[DFT (r2SCAN)] rhombohedral lanthanum(III) oxide [No. 167]: density = 6.14 g/cc, formation energy with respect to competing phases = 51 meV atom⁻¹, crystal binding energy relative to isolated atoms = 6.91 eV/atom; vs expt.: La2O3 (P-3m1): density 6.51 g/cm³ (approximate), cohesive energy 7.0141 eV per atom (0 K)
[r2SCAN+U] Cr2O3(PO4) [P1]: density = 3.01 g/cc, formation energy with respect to competing phases = 22 meV atom⁻¹
[DFT (r2SCAN)] hexagonal LaMg3N3 [No. 194]: density = 4.21 g/cc, formation energy with respect to competing phases = 73 meV atom⁻¹, crystal binding energy relative to isolated atoms = 4.37 eV/atom
[DFT (r2SCAN)] cubic YbS2 [No. 205]: density = 5.64 g/cc, formation energy with respect to competing phases = 195 meV atom⁻¹, crystal binding energy relative to isolated atoms = 4.19 eV/atom
[r2SCAN+rVV10] tetragonal Zn2GaSbN4 [No. 119]: density = 7.58 g/cc, formation energy with respect to competing phases = 306 meV atom⁻¹, crystal binding energy relative to isolated atoms = 3.46 eV/atom, DOS at the Fermi level = 0.05 per eV per atom
[r2SCAN+U] tetragonal Mg2MnVO4 [No. 119]: density = 4.56 g/cc, formation energy with respect to competing phases = 52 meV atom⁻¹
[DFT (r2SCAN)] monoclinic YSc2Ge [No. 11]: density = 4.28 g/cc, formation energy with respect to competing phases = 108 meV atom⁻¹, crystal binding energy relative to isolated atoms = 4.55 eV/atom, DOS at the Fermi level = 0.57 per eV per atom
[r2SCAN+rVV10] triclinic MoSbS4 [No. 1]: density = 4.12 g/cc, formation energy with respect to competing phases = 55 meV atom⁻¹, crystal binding energy relative to isolated atoms = 4.09 eV/atom
[r2SCAN+rVV10] orthorhombic silicon(IV) oxide [No. 36]: density = 2.08 g/cc, formation energy with respect to competing phases = 30 meV atom⁻¹, crystal binding energy relative to isolated atoms = 6.53 eV/atom; vs expt.: SiO2 (hexagonal quartz-like): density 2.65 g/cm³; SiO2 (α-quartz, P3221): cohesive energy 1859 kJ/mol (298 K, enthalpy of atomisation from thermochemical data)
[r2SCAN+rVV10] orthorhombic LaGa2P3 [No. 38], no spin: density = 4.51 g/cc, crystal binding energy relative to isolated atoms = 4.33 eV/atom, DOS at the Fermi level = 0.06 per eV per atom
[DFT (r2SCAN)] LaAlZrO5 [P-1]: density = 5.13 g/cc, formation energy with respect to competing phases = 54 meV atom⁻¹, crystal binding energy relative to isolated atoms = 7.04 eV/atom
[DFT (r2SCAN)] tetragonal Fe2ZnAl [No. 139]: density = 6.66 g/cc, crystal binding energy relative to isolated atoms = 3.73 eV/atom, DOS at the Fermi level = 0.495 per eV per atom